{"compound": "BaAg2PuCl8", "space_group": "P-1", "method": "r2SCAN+U", "mean Bader charge on silver atoms [e]": 0.60, "mean Bader charge on barium atoms [e]": 1.66, "mean Bader charge on plutonium atoms [e]": 2.27, "mean Bader charge on chlorine atoms [e]": -0.64}